Simulation summary

Crystal, Symmetry, Case, Method, Average of the 3 shortest interatomic distances from the Ba site [Å]
trigonal BaGaGeH, P3m1, with the lattice vectors of SrGaGeH, DFT (PBEsol), 2.477